Calculations on Rb<sub>3</sub>V<sub>2</sub>Cl<sub>9</sub> in P6<sub>3</sub>/mmc with r2SCAN+U+rVV10 yield a ⟨q<sub>Bader</sub>⟩(Rb) of 0.88 e, a ⟨q<sub>Bader</sub>⟩(V) of 1.76 e and a ⟨q<sub>Bader</sub>⟩(Cl) of -0.68 e.